We ran rev-vdW-DF2 on r²SCAN+rVV10 geometries on a single Pt atom on unsupported pristine trigonal-prismatic (1H) monolayer WSe2 at 4% equibiaxial tensile strain (remark: the same calculation in r2SCAN+rVV10 missed its lab check; the top is a crossing of two electronic states) and found that its saddle-point energy for permeation relative to the free atom is -1.90 eV.